compound & functional & remark & ΔE$_f$ [eV/atom] \\
\hline
amorphous Si51La49 oxide & r²SCAN & a learned potential made the glass & -3.355 \\